First-principles data

Formula  Symmetry  System  Theory  Remark  Result
bare W(110) surface  -  full inhibitor layer of aniline (bound by aniline → C6H6N* + ½ H2), A = 1.48 nm², θ = 2.0 molecules nm⁻²  r²SCAN+rVV10  the full layer's count is a toss-up  mean N-W bond length to the surface 2.21 Å; mean C-W bond length to the surface 2.40 Å; mean qB of the largest adsorbed fragment of each molecule -1.72 e; change in the surface-normal dipole moment per cell compared with the uninhibited surface, positive if its positive end is on the vacuum side 1.44 e Å
metal-insulator-metal stack (amorphous Ta2O5, TiN(001) electrodes)  -  mean line of the regular Ti atoms inside the electrode in a stack  r²SCAN ΔSCF  one small model of the interface  Ti 2p3/2 core-level binding energy referenced to EF and calibrated against one experimental peak 455.12 eV
W at the Mo(110)/Ti(0001) coincidence interface  -  interfacial solute density of one atom per 1.05 nm², 15:14 surface cells in coincidence at 0.4°, titanium layer strained by 1.4% and -0.6%  r2SCAN meta-GGA  this method missed its lab check; an idealized interface, with no sites tried inside the Ti; the partner has distorted; a lower, rearranged form isn't counted; the host has moments that may be an artifact  Δ(2γ_int) per solute atom in the Rice-Wang model, solute on the Mo fracture surface (negative = embrittling) 0.50 eV; ΔW_sep (solute on the Mo fracture surface) 0.08 J m-2
Zn_Si substitutional defect at the (110) twin boundary in MnP-type NiSi  -  0.68 nm² per solute atom  r2SCAN meta-GGA  not checked against measurements  solute binding energy at the most stable site relative to a substitutional site in bulk NiSi, negative if bound -0.35 eV
reaction Ir(cyclo[CCH2CH2CHCHCH2CH2CH])(MeCp)* → Ir(MeCp)* + cyclo[CCH2CH2CHCHCH2CH2CH]* on Ir(111) precovered with 5.0 O per nm²  -  surface cell area 1.61 nm²  harmonic transition-state theory on rev-vdW-DF2  this method missed its lab check on clean surfaces' barriers; only an estimate, as no saddle converged  base-10 logarithm of the forward reaction rate constant in s⁻¹ at 200 °C -8.6; base-10 logarithm of the forward reaction rate constant in s⁻¹ at 300 °C -4.7; base-10 logarithm of the forward reaction rate constant in s⁻¹ at 400 °C -2.1; log10 of the reverse reaction rate per site in s⁻¹ at unit coverages and 300 °C -9.2
amorphous In-Ga-Zn oxide (In:Ga:Zn = 1:2:1)  -  Ga atom (bonded to 5 O; 3.79 Å from the defect) at an O vacancy (charge 0; the missing O was bonded to 1 In, 2 Ga and 1 Zn; nearest metals In at 1.4 Å, Ga at 1.8 Å, Zn at 2.5 Å, Ga at 2.5 Å and Ga at 3.5 Å)  r2SCAN meta-GGA  not checked against measurements; a learned potential made the glass; with the core hole its sign may differ  initial-state Ga 1s core-level shift (CLS) from the mean Ga binding energy in the defect-free film 0.02 eV; Ga 1s binding energy shift without final-state effects, relative to the same atom in the absence of the defect 0.05 eV
AgScGe  P-62m, no. 189  after r2SCAN structural relaxation  r²SCAN + Boltzmann transport with a constant mean free path  this method missed its lab check; the mean Hall coefficient's sign depends on the scattering that is assumed; the bands' parts of the mean Hall coefficient nearly cancel, so unequal scattering could change even its sign; so anisotropic that a polycrystal's value can lie far from the mean  ordinary RH at 295 K (H ∥ a, low-field limit, negative if electron-like) -42.5 ×10⁻¹⁰ m³/C; ordinary weak-field Hall coefficient at 295 K with the field along the c axis (negative for electron-like carriers) 60.5 ×10⁻¹⁰ m³/C; ordinary Hall effect (OHE) coefficient averaged over orientations at 295 K (weak field, negative for electrons) -8.15 ×10⁻¹⁰ m³/C
amorphous Al2O3  -  one Ne atom, at one cell's bottleneck, in a ring of 5 Al and 5 O atoms, centred 1.81 Å from the nearest atom of the undisturbed glass, closest contact Ne to Al 2.17 Å  r²SCAN+rVV10  not checked against measurements; a learned potential made the glass; bonds of the glass change  permeation energy barrier ΔE_perm (top of the easiest pathway through the glass, with the free gas as zero) 3.15 eV; bottleneck energy of the easiest diffusion path through the glass, relative to the most stable site 3.15 eV; ZPE correction to the activation energy of permeation 0.05 eV
free-standing rutile (P42/mnm) TiO2(110) slab with 4 cation layers  -  (2×1) surface cell, 2 × (O → NH) substitution per face per 38 Å²  one-shot HSE06 on r²SCAN+rVV10 orbitals and geometries  not checked against measurements; sensitive to the arrangement of H; one-shot gaps come out too wide in this compound; the k-mesh can miss a band edge  depth of the conduction band minimum below the vacuum level, averaged over both faces 2.73 eV; theoretical VBM–CBM gap (counting any surface states) 3.67 eV
indium gallium zinc oxide (InGaZnO4)  P2/m, no. 10  Os(Ga), Ga and Zn ordered in rows, charge +3, spin 1, about Cs symmetry, nucleus: In with 6 O at 2.14 to 2.39 Å, 3.72 Å from the atom with the most spin  PBEsol on HSE06 geometries  the isotropic part lacks core polarization  ¹¹⁵In isotropic hyperfine constant 7.95 MHz; b(¹¹⁵In) (A∥ = a + 2b) 2.25 MHz
MgCp2 adsorbed on fluorinated monoclinic HfO2(001), with 7.6 bridging F per nm²  -  molecular adsorption, coverage 0.95 nm⁻²  r²SCAN+rVV10  partly dissociated, with a bond stretched by over 18%; one of several forms of this termination; the surface is metastable, as it has a lower form  deformation energy of the substrate 0.57 eV; ΔE_def of the adsorbate 1.48 eV; interaction energy of the deformed adsorbate and surface -3.65 eV; dispersion component of the adsorption energy from the nonlocal correlation functional -0.69 eV
substitutional O at the Ti site 4.6 Å below the Si/Ti-terminated C54-TiSi2(131) surface  -  indexed with a < b < c, O off-site after relaxation  rev-vdW-DF2  -  Δz of O from the topmost clean-surface atoms (positive outward) -4.41 Å; deviation of the oxygen atom from the regular lattice position 1.45 Å; closest oxygen–silicon contact distance 1.76 Å; closest oxygen–titanium contact distance 2.08 Å; net charge on oxygen (Bader partitioning) -1.58 e; maximal displacement magnitude among host atoms 0.36 Å